First-principles data

Compound & Case & Functional & Mass-weighted displacement ΔQ between charge states 0 and -1 [amu^½ Å] & Largest shift in atomic position between the relaxed 0 and -1 charge states [Å] \\
\hline
zincblende Si₀.₅Ge₀.₅ & Re at the Si position, alloy with ordered site occupancy, spin-only moment 1 μ_B at charge state 0, 0 μ_B at charge state -1 & HSE06 & 0.77 & 0.03 \\